TiSnTaS6 [P3m1] | rVV10 | B0 42 GPa
BeZn3SeTe2S [Pmm2] | DFT-HSE06 | B0 60 GPa
YLuGa2Te6 (yttrium lutetium gallium telluride) [Cm] | HSE06+D3(BJ) | B0 32 GPa
Sr2OTe [P4/nmm] | DFT-PBEsol | B0 47 GPa
MgCdZn2Te4 (magnesium cadmium zinc telluride) [Amm2] | MACE-MPA-0 (machine-learned potential) | B0 39 GPa
NbNi2 intermetallic [Immm] | PET-OMat-S (machine-learned potential) | B0 186 GPa
Cu2HgGeS2Se2 [Fmm2] | DFT-PBEsol | B0 72 GPa
SnGe4Si [Imm2] | DFT (LDA) | B0 70 GPa
Mo2BC (molybdenum boron carbide) [Amm2] | DFT-PBEsol | B0 343 GPa
CaMgCdSb2 [Cm] | DFT-PBEsol | B0 44 GPa
MgZn3STe3 [Amm2] | optPBE-vdW | B0 42 GPa
Po3SeS5 [P1] | PET-MAD-S 1.6+D3(BJ) (machine-learned potential) | B0 27 GPa